Calculated properties

Ga_i in amorphous Ta2N, relaxed from the largest voids, mean over sites; DFT-r2SCAN (remark: this method missed its lab check; a learned potential made the glass; other atoms move most in some hops; single hops understate the barrier to diffusion); lowest single-hop migration barrier: 2.48 eV; saddle-point energy of the lowest-barrier hop relative to bulk Ga: 2.25 eV
Ru_i in amorphous Ta75Si25, relaxed from the largest voids, mean over sites; DFT-r2SCAN (remark: this method missed its lab check; a learned potential made the glass; some hops don't start from their lowest state; single hops understate the barrier to diffusion); lowest single-hop migration barrier: 1.07 eV; saddle-point energy of the lowest-barrier hop relative to bulk Ru: 1.37 eV
Ge_i in amorphous TaN, relaxed from the largest voids, mean over sites; PBEsol on r2SCAN geometries (remark: the same calculation in r2SCAN missed its lab check; a learned potential made the glass; the glass settled further at some sites; some hops don't start from their lowest state; single hops understate the barrier to diffusion); lowest single-hop migration barrier: 2.77 eV; saddle-point energy of the lowest-barrier hop relative to bulk Ge: 3.68 eV
Na_i in amorphous Ta4N5, relaxed from the largest voids, mean over sites; PBEsol on r2SCAN geometries (remark: the same calculation in r2SCAN missed its lab check; a learned potential made the glass; the glass settled further at some sites; single hops understate the barrier to diffusion); lowest single-hop migration barrier: 1.98 eV; saddle-point energy of the lowest-barrier hop relative to bulk Na: 2.01 eV
an extra Ti atom in amorphous W36Si14N50, relaxed from the largest voids, mean over sites; DFT-r2SCAN (remark: this method missed its lab check; a learned potential made the glass; some hops don't start from their lowest state; the glass settled further at some sites; other atoms move most in some hops; single hops understate the barrier to diffusion); lowest single-hop migration barrier: 1.42 eV; saddle-point energy of the lowest-barrier hop relative to bulk Ti: -0.94 eV
Cu_i in amorphous Ru72B28, relaxed from the largest voids, mean over sites; PBEsol on r2SCAN geometries (remark: the same calculation in r2SCAN missed its lab check; a learned potential made the glass; single hops understate the barrier to diffusion); lowest single-hop migration barrier: 1.82 eV
Y_i in amorphous TaN, relaxed from the largest voids, mean over sites; RPBE on r2SCAN geometries (remark: the same calculation in r2SCAN missed its lab check; a learned potential made the glass; single hops understate the barrier to diffusion); lowest single-hop migration barrier: 2.55 eV; saddle-point energy of the lowest-barrier hop relative to bulk Y: 1.81 eV
Na_i in amorphous Ti42Si8N50, relaxed from the largest voids, mean over sites; RPBE on r2SCAN geometries (remark: the same calculation in r2SCAN missed its lab check; a learned potential made the glass; other atoms move most in some hops; single hops understate the barrier to diffusion); lowest single-hop migration barrier: 1.63 eV; saddle-point energy of the lowest-barrier hop relative to bulk Na: 1.64 eV
an extra Sb atom in amorphous TaN, relaxed from the largest voids, mean over sites; RPBE on r2SCAN geometries (remark: the same calculation in r2SCAN missed its lab check; a learned potential made the glass; single hops understate the barrier to diffusion); lowest single-hop migration barrier: 3.02 eV; saddle-point energy of the lowest-barrier hop relative to bulk Sb: 4.99 eV
Ag_i in amorphous Ta40W35Si25, relaxed from the largest voids, mean over sites; DFT-r2SCAN (remark: this method missed its lab check; a learned potential made the glass; other atoms move most in some hops; the glass settled further at some sites; single hops understate the barrier to diffusion); lowest single-hop migration barrier: 1.36 eV; saddle-point energy of the lowest-barrier hop relative to bulk Ag: 3.32 eV
Ti_i in amorphous Ta2N, relaxed from the largest voids, mean over sites; DFT-r2SCAN (remark: this method missed its lab check; a learned potential made the glass; the glass settled further at some sites; single hops understate the barrier to diffusion); lowest single-hop migration barrier: 1.49 eV; saddle-point energy of the lowest-barrier hop relative to bulk Ti: 0.66 eV
W_i in amorphous Ir45Ta55, relaxed from the largest voids, mean over sites; DFT-r2SCAN (remark: this method missed its lab check; a learned potential made the glass; single hops understate the barrier to diffusion); lowest single-hop migration barrier: 1.62 eV